{"compound": "TiTa5Ge3", "space_group": "R3", "method": "MS1", "density of states within about 0.4 eV of the Fermi energy [states/eV per atom]": 0.502}